According to r²SCAN, Mo5CrSi2 (space group P-4m2) has a bulk resistivity times mean free path along the axis where the product is largest of 10.6 ×10⁻¹⁶ Ω m² and a degree of transport spin polarisation of 1 %.
According to r²SCAN, Sc4Ag2In5 (space group #10) has a bulk resistivity times mean free path along the axis where the product is largest of 29.2 ×10⁻¹⁶ Ω m².